Computed values

DFT (PBE) gives a neutral In-site vacancy in Y$_{2}$Tl$_{5}$In (#139) (32-atom cell) an electronic DOS in a window of about ±0.4 eV centered on the Fermi energy of 0.544 states/eV per atom.